First-principles data

When Cs4BeAs2 (cesium beryllium arsenide) (R-3m) is calculated with DFT-PBEsol, the directional harmonic mean hole mass ⟨1/mh*⟩⁻¹ is 1.065 m0, the GH is 6.51 GPa, the Hill-averaged Young's modulus is 16.94 GPa, the c11 is 24.17 GPa and the c12 is 11.35 GPa.
When MgLi2SnTe4 (magnesium lithium tin telluride) (I-4) is calculated with v2-sregTM, the directional harmonic mean hole mass ⟨1/mh*⟩⁻¹ is 0.456 m0.
We ran optB88-vdW on Ag2LiNbS3Se (Cm) and found that its directional harmonic mean hole mass ⟨1/mh*⟩⁻¹ is 0.858 m0 and its enthalpy of mixing ΔH_mix from the P-42m end members LiAg2NbSe4 and LiAg2NbS4 is -2.388 meV per atom.
We ran DFT-r2SCAN on C2CsS6Sc (R-3) (remark: doubtful) and found that its directional harmonic mean hole mass ⟨1/mh*⟩⁻¹ is 1.260 m0.